Calculated properties

PBEsol run on α-cristobalite SiO2(101) surface with 4.9 single silanol groups per nm², band of the Si-O stretch of OH bonded to Si (mixed with the bend of OH bonded to Si; the lower in wavenumber of 2 such; 2 modes per cell) at the reacting site after the step O-SiH2I* + H2O → O-SiH2(OH)* + HI (earlier: SiH2I2 binds at O-H and loses I as HI), 1.6 nm² supercell (remark: such values missed their lab check in r2SCAN+rVV10; the product may have lower forms) finished: intensity-weighted centroid of the harmonic frequencies = 867 1/cm